According to r2SCAN+rVV10, the band of the Si-O stretch of OH bonded to Si (mixed with the motion of the slab's own bonds; 3 modes per cell) at the reacting site after the step O-H* + HfI4 → O-HfI3* + HI on (101) surface of α-cristobalite SiO2 with 4.9 Q³ silanols/nm² (1.6 nm² per periodic cell) (remark: such values missed their lab check in r2SCAN+rVV10; the product may have lower forms) has a harmonic wavenumber of the band's lowest mode of 931 cm-1, a harmonic wavenumber of the band's highest mode of 987 cm-1, a harmonic wavenumber (as seen by a field normal to the surface) of 949 cm-1 and a harmonic wavenumber (as seen by a field parallel to the surface) of 975 cm-1.